Computed values

amorphous InGaZnO4 (cooled at 3 K/ps), Ga atom (bonded to 5 O; 3.64 Å from the defect) at an O vacancy (charge 0; the missing O was bonded to 2 In, 1 Ga and 1 Zn; nearest metals Ga at 1.5 Å, Zn at 1.8 Å, In at 2.0 Å, In at 2.5 Å and Zn at 3.3 Å); LAK on r2SCAN geometries (remark: such values missed their lab check; a learned potential made the glass); C_Q (e²qQ/h) of ⁷¹Ga 13.4 MHz